First-principles data

HSE06 on r2SCAN geometries gives an O atom (bonded to 1 In and 2 Ga; 3.29 Å from the defect) at an O vacancy holding one H (charge +1; as H on metal; the missing O was bonded to 1 In and 2 Ga; nearest metals Ga at 1.7 Å, Ga at 1.8 Å, In at 2.6 Å, Ga at 3.3 Å and In at 3.7 Å) in amorphous In-Ga oxide (In:Ga = 1:5) (remark: such values missed their lab check; a learned potential made the glass) a ¹⁷O quadrupole coupling constant (C_Q) of 6.41 MHz. DFT (r2SCAN) gives an O atom (bonded to 4 In; 3.40 Å from the defect) at an O vacancy (charge +2; the missing O was bonded to 4 In; nearest metals In at 2.5 Å, In at 2.5 Å, In at 2.5 Å, In at 2.7 Å and In at 3.5 Å) in amorphous form of In2O3 (remark: such values missed their lab check; a learned potential made the glass) a ¹⁷O quadrupole coupling constant (C_Q) of -0.78 MHz and a η_Q of 0.72. HSE06 on r2SCAN geometries gives an O atom (bonded to 4 Zn; 2.40 Å from the defect) at interstitial H (charge -1; as H on metal; nearest metals Zn at 1.9 Å, In at 1.9 Å, Zn at 2.1 Å, Zn at 2.2 Å and In at 3.4 Å) in amorphous multicomponent oxide with In, Ga and Zn cations in a mole ratio of 2:1:3 (remark: such values missed their lab check; a learned potential made the glass; usually not the lowest form at this charge; includes a lasting rearrangement of the glass) a ¹⁷O quadrupole coupling constant (C_Q) of 2.03 MHz. HSE06 on r2SCAN geometries gives an O atom (bonded to 2 In and 2 Zn; 3.19 Å from the defect) at an O vacancy with one H 2.4 Å away (charge -1; as H on metal; the missing O was bonded to 2 In, 1 Ga and 1 Zn; the metals nearest to the vacant site are In at 1.7 Å, Ga at 1.9 Å, Zn at 2.3 Å, In at 2.6 Å and Zn at 3.4 Å) in amorphous multicomponent oxide with In, Ga and Zn cations in a mole ratio of 1:3:6 (remark: such values missed their lab check; a learned potential made the glass; it may ionize in a larger cell; metals trap two of the electrons, and in HSE06 such forms are almost never as stable as charge +1) a ¹⁷O quadrupole coupling constant (C_Q) of -1.40 MHz. LAK on r2SCAN geometries gives an O atom (bonded to 2 In, 1 Ga and 1 Zn; 3.03 Å from the defect) at an O vacancy (charge 0; the missing O was bonded to 2 In and 1 Ga; nearest metals In at 1.7 Å, Ga at 1.8 Å, In at 2.6 Å, Zn at 3.7 Å and Ga at 3.8 Å) in amorphous multicomponent oxide with In, Ga and Zn cations in a mole ratio of 10:1:1 (remark: such values missed their lab check; a learned potential made the glass) a ¹⁷O quadrupole coupling constant (C_Q) of -1.58 MHz. LAK on r2SCAN geometries gives an O atom (bonded to 2 Ga and 1 Zn; 3.40 Å from the defect) at interstitial H (charge +1; as a hydroxyl; nearest metals Ga at 2.4 Å, Zn at 2.6 Å, Ga at 2.7 Å, Zn at 2.9 Å and Ga at 3.1 Å) in a-Ga-Zn-O (cation ratio Ga:Zn = 1:1) (remark: such values missed their lab check; a learned potential made the glass) a ¹⁷O quadrupole coupling constant (C_Q) of 4.99 MHz. DFT (r2SCAN) gives an O atom (bonded to 1 In, 1 Ga and 1 Zn; 3.31 Å from the defect) at an O vacancy (charge 0; the missing O was bonded to 1 In, 1 Ga and 2 Zn; nearest metals In at 1.5 Å, Zn at 1.8 Å, Ga at 2.0 Å, Zn at 2.5 Å and Ga at 3.6 Å) in amorphous multicomponent oxide with In, Ga and Zn cations in a mole ratio of 1:3:2 (remark: such values missed their lab check; a learned potential made the glass) a ¹⁷O quadrupole coupling constant (C_Q) of 5.24 MHz and a η_Q of 0.17. HSE06 on r2SCAN geometries predicts that an O atom (bonded to 3 In and 1 Ga; 3.33 Å from the defect) at interstitial H (charge +1; as a hydroxyl; nearest metals Zn at 2.4 Å, Zn at 2.4 Å, In at 2.7 Å, In at 2.9 Å and Ga at 3.0 Å) in amorphous multicomponent oxide with In, Ga and Zn cations in a mole ratio of 3:1:1 (remark: such values missed their lab check; a learned potential made the glass) has a ¹⁷O quadrupole coupling constant (C_Q) of -3.20 MHz. DFT (r2SCAN) predicts that an O atom (bonded to 1 In and 2 Ga at 1.84 to 2.08 Å) in amorphous multicomponent oxide with In, Ga and Zn cations in a mole ratio of 2:3:1 (defect-free, melt-quenched sample 6) (remark: such values missed their lab check; a learned potential made the glass; the sign means little, as η is near 1) has a ¹⁷O quadrupole coupling constant (C_Q) of 3.85 MHz and a η_Q of 0.90. DFT (r2SCAN) gives an O atom (bonded to 4 Zn; 2.20 Å from the defect) at interstitial H (charge -1; as a hydroxyl; nearest metals Zn at 2.2 Å, Zn at 2.3 Å, Zn at 2.4 Å, Zn at 2.4 Å and Zn at 2.5 Å) in a-In-Zn-O (cation ratio In:Zn = 1:5) (remark: such values missed their lab check; a learned potential made the glass; metals trap two of the electrons, and in HSE06 such forms are almost never as stable as charge +1; includes a lasting rearrangement of the glass) a ¹⁷O quadrupole coupling constant (C_Q) of -2.74 MHz and a η_Q of 0.50. LAK on r2SCAN geometries gives an O atom (bonded to 3 Ga; 3.93 Å from the defect) at an O vacancy with one H 2.0 Å away (charge -1; as H on metal; the missing O was bonded to 3 Ga; the metals nearest to the vacant site are Ga at 1.2 Å, Ga at 1.5 Å, Ga at 2.9 Å, Ga at 3.3 Å and Ga at 3.5 Å) in amorphous Ga-Zn oxide (Ga:Zn = 5:1) (remark: such values missed their lab check; a learned potential made the glass; metals trap two of the electrons; includes a lasting rearrangement of the glass) a ¹⁷O quadrupole coupling constant (C_Q) of 5.62 MHz. HSE06 on r2SCAN geometries predicts that an O atom (of a hydroxyl; neighbours Ga at 1.91 Å (which has 5 O), Zn at 2.15 Å (4 O); H at 0.977 Å; 0.98 Å from the defect) at interstitial H (charge -1; as a hydroxyl; nearest metals Ga at 2.4 Å, In at 2.5 Å, Ga at 2.7 Å, Zn at 2.7 Å and In at 2.7 Å) in amorphous multicomponent oxide with In, Ga and Zn cations in a mole ratio of 2:1:1 (remark: such values missed their lab check; a learned potential made the glass; metals trap two of the electrons, and in HSE06 such forms are almost never as stable as charge +1; includes a lasting rearrangement of the glass) has a ¹⁷O quadrupole coupling constant (C_Q) of -5.40 MHz and a η_Q of 0.71. DFT (r2SCAN) predicts that an O atom (bonded to 3 In; 2.91 Å from the defect) at interstitial H (charge +1; as a hydroxyl; nearest metals In at 2.6 Å, Zn at 2.6 Å, In at 2.6 Å, In at 2.7 Å and In at 3.2 Å) in a-In-Zn-O (cation ratio In:Zn = 1:1) (remark: such values missed their lab check; a learned potential made the glass) has a ¹⁷O quadrupole coupling constant (C_Q) of 5.51 MHz and a η_Q of 0.34. LAK on r2SCAN geometries predicts that an O atom (bonded to 3 Ga; 2.42 Å from the defect) at an O vacancy (charge +2; the missing O was bonded to 3 Ga; nearest metals Ga at 2.1 Å, Ga at 2.1 Å, Ga at 2.2 Å, Ga at 3.1 Å and Ga at 3.1 Å) in amorphous form of Ga2O3 (remark: such values missed their lab check; a learned potential made the glass; the sign means little, as η is near 1) has a ¹⁷O quadrupole coupling constant (C_Q) of 4.80 MHz. LAK on r2SCAN geometries predicts that an O atom (bonded to 3 Ga; 2.75 Å from the defect) (the higher in coupling of 2 such) at interstitial H (charge -1; as H on metal; nearest metals Ga at 1.7 Å, Zn at 1.8 Å, Ga at 2.8 Å, Ga at 3.0 Å and Ga at 3.1 Å) in amorphous multicomponent oxide with In, Ga and Zn cations in a mole ratio of 1:4:1 (remark: such values missed their lab check; a learned potential made the glass; usually not the lowest form at this charge) has a ¹⁷O quadrupole coupling constant (C_Q) of 4.15 MHz. DFT (r2SCAN) gives an O atom (bonded to 2 Ga and 1 Zn; 2.50 Å from the defect) at an O vacancy holding one H (charge +1; as H on metal; the missing O was bonded to 3 Ga; nearest metals Ga at 1.6 Å, Ga at 2.2 Å, Ga at 2.7 Å, Zn at 3.2 Å and Ga at 3.5 Å) in a-Ga-Zn-O (cation ratio Ga:Zn = 2:1) (remark: such values missed their lab check; a learned potential made the glass; the sign means little, as η is near 1) a ¹⁷O quadrupole coupling constant (C_Q) of -4.43 MHz and a η_Q of 0.99. LAK on r2SCAN geometries predicts that an O atom (neighbours In at 2.12 Å (which has 5 O), In at 2.13 Å (5 O), Ga at 2.20 Å (5 O), In at 2.38 Å (6 O); 2.22 Å from the defect) at an O vacancy (charge +2; the missing O was bonded to 4 In; nearest metals In at 2.2 Å, In at 2.3 Å, In at 2.3 Å, In at 2.5 Å and In at 3.6 Å) in a-In-Ga-O (cation ratio In:Ga = 2:1) (remark: such values missed their lab check; a learned potential made the glass) has a ¹⁷O quadrupole coupling constant (C_Q) of -2.75 MHz and a η_Q of 0.40. LAK on r2SCAN geometries predicts that an O atom (bonded to 1 Ga and 3 Zn; 2.65 Å from the defect) at an O vacancy holding one H (charge -1; as H on metal; the missing O was bonded to 1 Ga and 2 Zn; nearest metals Zn at 1.3 Å, Zn at 2.0 Å, Ga at 2.7 Å, Ga at 3.2 Å and Ga at 3.4 Å) in amorphous Ga-Zn oxide (Ga:Zn = 1:2) (remark: such values missed their lab check; a learned potential made the glass; metals trap two of the electrons, and in HSE06 such forms are almost never as stable as charge +1) has a ¹⁷O quadrupole coupling constant (C_Q) of -3.13 MHz. DFT (r2SCAN) predicts that an O atom (bonded to 2 In and 2 Zn at 1.99 to 2.28 Å) in amorphous multicomponent oxide with In, Ga and Zn cations in a mole ratio of 5:1:3 (defect-free, melt-quenched sample 5) (remark: such values missed their lab check; a learned potential made the glass) has a ¹⁷O quadrupole coupling constant (C_Q) of -1.55 MHz and a η_Q of 0.76. DFT (r2SCAN) gives an O atom (bonded to 3 In and 1 Zn at 1.99 to 2.22 Å) in a-In-Zn-O (cation ratio In:Zn = 2:1) (defect-free, melt-quenched sample 3) (remark: such values missed their lab check; a learned potential made the glass) a ¹⁷O quadrupole coupling constant (C_Q) of 2.16 MHz and a η_Q of 0.34. DFT (r2SCAN) predicts that an O atom (bonded to 3 Ga; 3.36 Å from the defect) at an O vacancy holding one H (charge +1; as H on metal; the missing O was bonded to 3 In and 1 Ga; nearest metals Ga at 1.9 Å, In at 2.1 Å, In at 2.3 Å, In at 2.7 Å and In at 3.6 Å) in a-In-Ga-O (cation ratio In:Ga = 1:2) (remark: such values missed their lab check; a learned potential made the glass) has a ¹⁷O quadrupole coupling constant (C_Q) of 4.74 MHz and a η_Q of 0.37. DFT (r2SCAN) predicts that an O atom (bonded to 4 Zn at 1.93 to 2.05 Å) in a-Ga-Zn-O (cation ratio Ga:Zn = 1:5) (defect-free, melt-quenched sample 5) (remark: such values missed their lab check; a learned potential made the glass) has a ¹⁷O quadrupole coupling constant (C_Q) of 2.79 MHz and a η_Q of 0.77. HSE06 on r2SCAN geometries predicts that an O atom (bonded to 1 Ga and 2 Zn; to 1 In, 1 Ga and 2 Zn without the defect; 3.10 Å from the defect) at two interstitial H from a split H2 (charge 0; as one H on metal and a hydroxyl; the metals nearest to either H are Zn at 1.6 Å, Zn at 2.5 Å, In at 2.6 Å, In at 2.6 Å and In at 2.8 Å) in amorphous multicomponent oxide with In, Ga and Zn cations in a mole ratio of 1:1:2 (remark: such values missed their lab check; a learned potential made the glass) has a ¹⁷O quadrupole coupling constant (C_Q) of 2.69 MHz. HSE06 on r2SCAN geometries gives an O atom (bonded to 2 In and 1 Ga; 3.87 Å from the defect) at interstitial H (charge -1; as H on metal; nearest metals Zn at 1.6 Å, In at 2.0 Å, Zn at 2.4 Å, Zn at 2.6 Å and Zn at 3.2 Å) in amorphous multicomponent oxide with In, Ga and Zn cations in a mole ratio of 5:1:6 (remark: such values missed their lab check; a learned potential made the glass; usually not the lowest form at this charge; includes a lasting rearrangement of the glass) a ¹⁷O quadrupole coupling constant (C_Q) of -5.24 MHz. HSE06 on r2SCAN geometries predicts that an O atom (bonded to 1 In, 1 Ga and 1 Zn; 3.22 Å from the defect) at an O vacancy (charge 0; the missing O was bonded to 1 In, 1 Ga and 1 Zn; nearest metals Ga at 1.7 Å, In at 1.8 Å, Zn at 1.9 Å, Ga at 3.7 Å and In at 4.0 Å) in amorphous In-Ga-Zn oxide (In:Ga:Zn = 1:2:1) (remark: such values missed their lab check; a learned potential made the glass) has a ¹⁷O quadrupole coupling constant (C_Q) of 4.52 MHz. HSE06 on r2SCAN geometries gives an O atom (bonded to 1 In and 2 Ga; 2.90 Å from the defect) at an O vacancy holding one H (charge +1; as H on metal; the missing O was bonded to 2 In and 2 Ga; nearest metals Ga at 1.9 Å, In at 2.3 Å, Ga at 2.4 Å, In at 2.5 Å and Ga at 3.4 Å) in amorphous In-Ga oxide (In:Ga = 3:1) (remark: such values missed their lab check; a learned potential made the glass; the structure isn't a minimum in HSE06; includes a lasting rearrangement of the glass) a ¹⁷O quadrupole coupling constant (C_Q) of 3.94 MHz. HSE06 on r2SCAN geometries gives an O atom (bonded to 3 In; 3.81 Å from the defect) at interstitial H (charge +1; as a hydroxyl; nearest metals Zn at 2.3 Å, In at 2.4 Å, In at 2.4 Å, In at 2.6 Å and In at 3.7 Å) in a-In-Zn-O (cation ratio In:Zn = 5:1) (remark: such values missed their lab check; a learned potential made the glass) a ¹⁷O quadrupole coupling constant (C_Q) of 6.16 MHz. LAK on r2SCAN geometries predicts that an O atom (neighbours Ga at 1.85 Å (which has 2 O), Ga at 1.92 Å (5 O), In at 2.16 Å (6 O); 2.54 Å from the defect) at an O vacancy with one H 2.7 Å away (charge -1; as H on metal; the missing O was bonded to 1 In, 1 Ga and 1 Zn; the metals nearest to the vacant site are In at 1.3 Å, Ga at 1.6 Å, Zn at 2.7 Å, In at 3.1 Å and Ga at 3.4 Å) in amorphous InGaZnO4 quenched at 270 K/ps (remark: such values missed their lab check; a learned potential made the glass; metals trap two of the electrons, and in HSE06 such forms are almost never as stable as charge +1; the sign means little, as η is near 1) has a ¹⁷O quadrupole coupling constant (C_Q) of 4.10 MHz and a η_Q of 0.93. LAK on r2SCAN geometries predicts that an O atom (of a hydroxyl; neighbours Zn at 2.03 Å (which has 4 O), In at 2.08 Å (5 O); H at 0.973 Å; 0.97 Å from the defect) at an O vacancy holding two H (charge +2; as one H on metal and a hydroxyl; the missing O was bonded to 2 In and 1 Zn; nearest metals In at 1.8 Å, Zn at 2.5 Å, Zn at 2.7 Å, In at 2.8 Å and Zn at 3.2 Å) in amorphous multicomponent oxide with In, Ga and Zn cations in a mole ratio of 2:1:2 (remark: such values missed their lab check; a learned potential made the glass; the structure isn't a minimum in HSE06; includes a lasting rearrangement of the glass; the sign means little, as η is near 1) has a ¹⁷O quadrupole coupling constant (C_Q) of 6.37 MHz and a η_Q of 0.96. HSE06 on r2SCAN geometries predicts that an O atom (bonded to 1 In and 3 Zn; 3.76 Å from the defect) at interstitial H (charge -1; as a hydroxyl; nearest metals Zn at 2.3 Å, In at 2.4 Å, Zn at 2.5 Å, Zn at 2.6 Å and In at 3.1 Å) in amorphous In-Zn oxide (In:Zn = 1:2) (remark: such values missed their lab check; a learned potential made the glass; it may ionize in a larger cell; metals trap two of the electrons, and in HSE06 such forms are almost never as stable as charge +1; includes a lasting rearrangement of the glass) has a ¹⁷O quadrupole coupling constant (C_Q) of -2.70 MHz. DFT (r2SCAN) predicts that an O atom (bonded to 1 In and 2 Ga; 2.99 Å from the defect) at an O vacancy holding one H (charge +1; as H on metal; the missing O was bonded to 1 In, 1 Ga and 1 Zn; nearest metals Ga at 1.8 Å, Zn at 1.9 Å, In at 2.3 Å, Ga at 3.2 Å and Ga at 3.5 Å) in amorphous multicomponent oxide with In, Ga and Zn cations in a mole ratio of 3:2:1 (remark: such values missed their lab check; a learned potential made the glass; the sign means little, as η is near 1) has a ¹⁷O quadrupole coupling constant (C_Q) of 4.39 MHz and a η_Q of 0.93. HSE06 on r2SCAN geometries predicts that an O atom (bonded to 3 In and 1 Ga; to 2 In and 1 Ga without the defect; 2.74 Å from the defect) at interstitial H (charge -1; as H on metal; nearest metals Ga at 1.5 Å, Ga at 1.7 Å, Ga at 2.9 Å, In at 3.0 Å and In at 3.3 Å) in a-In-Ga-O (cation ratio In:Ga = 1:1) (remark: such values missed their lab check; a learned potential made the glass; usually not the lowest form at this charge) has a ¹⁷O quadrupole coupling constant (C_Q) of 2.20 MHz.